Computed values

Within r2SCAN shifted to the HSE06 gap, RuBa2K3O6 (space group C2/m) is found to have a direct absorption onset at α = 1 μm⁻¹ of 3.04 eV, a computed absorption threshold measured from the band-gap energy of 0.09 eV, a direct absorption onset at α = 10 μm⁻¹ of 3.11 eV, an absorption coefficient at 589 nm from direct transitions of 0.00 per μm and a limiting efficiency of a 0.5-micrometre-thick solar cell based on the direct absorption spectrum of 2.8 %.
C13H18O2 (space group P-1) was studied in r2SCAN+rVV10 shifted to the HSE06 gap, where its direct absorption onset at α = 1 μm⁻¹ equals 5.78 eV, its computed absorption threshold measured from the band-gap energy equals 0.00 eV, its direct absorption onset at α = 10 μm⁻¹ equals 5.82 eV, its absorption coefficient at 589 nm from direct transitions equals 0.00 per μm and its limiting efficiency of a 0.5-micrometre-thick solar cell based on the direct absorption spectrum equals 0.0 %.
Within r2SCAN shifted to the HSE06 gap, Bi4SrSi3O13 (space group P6_3) is found to have a direct absorption onset at α = 1 μm⁻¹ of 5.06 eV, a computed absorption threshold measured from the band-gap energy of 0.18 eV, a direct absorption onset at α = 10 μm⁻¹ of 5.20 eV, an absorption coefficient at 589 nm from direct transitions of 0.00 per μm and a limiting efficiency of a 0.5-micrometre-thick solar cell based on the direct absorption spectrum of 0.0 %.
Within r2SCAN+U shifted to the HSE06 gap, La2Ni2O5 (space group C2/c) is found to have a direct absorption onset at α = 1 μm⁻¹ of 3.30 eV, a computed absorption threshold measured from the band-gap energy of 0.09 eV, a direct absorption onset at α = 10 μm⁻¹ of 3.40 eV, an absorption coefficient at 589 nm from direct transitions of 0.00 per μm and a limiting efficiency of a 0.5-micrometre-thick solar cell based on the direct absorption spectrum of 2.2 %.
Within r2SCAN+rVV10 shifted to the HSE06 gap, C12H16N4O6S (space group P2_1) is found to have a direct absorption onset at α = 1 μm⁻¹ of 4.37 eV, a computed absorption threshold measured from the band-gap energy of 0.03 eV, a direct absorption onset at α = 10 μm⁻¹ of 4.37 eV, an absorption coefficient at 589 nm from direct transitions of 0.00 per μm and a limiting efficiency of a 0.5-micrometre-thick solar cell based on the direct absorption spectrum of 0.0 %.
Within r2SCAN+U+rVV10 shifted to the HSE06 gap, Cs3Rb3MnCl8 (space group R-3m) is found to have a direct absorption onset at α = 1 μm⁻¹ of 5.64 eV, a computed absorption threshold measured from the band-gap energy of 0.89 eV, a direct absorption onset at α = 10 μm⁻¹ of 6.80 eV, an absorption coefficient at 589 nm from direct transitions of 0.00 per μm and a limiting efficiency of a 0.5-micrometre-thick solar cell based on the direct absorption spectrum of 0.0 %.
SnHPO4 (space group P2_1/c) was studied in r2SCAN+rVV10 shifted to the HSE06 gap, where its direct absorption onset at α = 1 μm⁻¹ equals 5.06 eV, its computed absorption threshold measured from the band-gap energy equals 0.61 eV, its direct absorption onset at α = 10 μm⁻¹ equals 5.56 eV, its absorption coefficient at 589 nm from direct transitions equals 0.00 per μm and its limiting efficiency of a 0.5-micrometre-thick solar cell based on the direct absorption spectrum equals 0.0 %.
Within r2SCAN shifted to the HSE06 gap, NbVO5 (space group P21/c) is found to have a direct absorption onset at α = 1 μm⁻¹ of 3.68 eV, a computed absorption threshold measured from the band-gap energy of 0.30 eV, a direct absorption onset at α = 10 μm⁻¹ of 4.01 eV, an absorption coefficient at 589 nm from direct transitions of 0.00 per μm and a limiting efficiency of a 0.5-micrometre-thick solar cell based on the direct absorption spectrum of 0.8 %.
Within r2SCAN+rVV10 shifted to the HSE06 gap, CuNaKBr3 (space group P2_1/m) is found to have a direct absorption onset at α = 1 μm⁻¹ of 3.86 eV, a computed absorption threshold measured from the band-gap energy of 0.18 eV, a direct absorption onset at α = 10 μm⁻¹ of 5.75 eV, an absorption coefficient at 589 nm from direct transitions of 0.00 per μm and a limiting efficiency of a 0.5-micrometre-thick solar cell based on the direct absorption spectrum of 0.3 %.
Within r2SCAN shifted to the HSE06 gap, SrCl2F8 (space group I422) is found to have a direct absorption onset at α = 1 μm⁻¹ of 5.65 eV, a computed absorption threshold measured from the band-gap energy of 0.25 eV, a direct absorption onset at α = 10 μm⁻¹ of 6.39 eV, an absorption coefficient at 589 nm from direct transitions of 0.00 per μm and a limiting efficiency of a 0.5-micrometre-thick solar cell based on the direct absorption spectrum of 0.0 %.
Within r2SCAN+U+rVV10 shifted to the HSE06 gap, WSCl4 (space group P-1) is found to have a direct absorption onset at α = 1 μm⁻¹ of 2.78 eV, a computed absorption threshold measured from the band-gap energy of 0.02 eV, a direct absorption onset at α = 10 μm⁻¹ of 2.96 eV, an absorption coefficient at 589 nm from direct transitions of 0.00 per μm and a limiting efficiency of a 0.5-micrometre-thick solar cell based on the direct absorption spectrum of 7.4 %.
C22H20N6O10Zn (space group P-1) was studied in r2SCAN+rVV10 shifted to the HSE06 gap, where its direct absorption onset at α = 1 μm⁻¹ equals 3.31 eV, its computed absorption threshold measured from the band-gap energy equals 0.42 eV, its direct absorption onset at α = 10 μm⁻¹ equals 3.33 eV, its absorption coefficient at 589 nm from direct transitions equals 0.00 per μm and its limiting efficiency of a 0.5-micrometre-thick solar cell based on the direct absorption spectrum equals 1.9 %.